DFT results

compound & symmetry & case & method & remark & shortest Ga-P bond length at the Ga core [angstrom] & max. Ga-P bond length, Ga core [angstrom] & shortest Ga–Ga bond in the Ga dislocation core [angstrom] & largest Ga–Ga bond distance at the Ga core [angstrom] \\
\hline
cubic GaP & F$\bar{4}$3m & Frank partial bounding an extrinsic stacking fault, 1/3⟨111⟩ partial dislocation, line along ⟨110⟩, fault in the (111) plane, core configuration of lowest energy found, periodic dipoles with 19 Å between cores & r²SCAN & not checked against measurements; the cell has little or no gap, so it may not be converged & 2.28 & 2.56 & 2.49 & 2.57 \\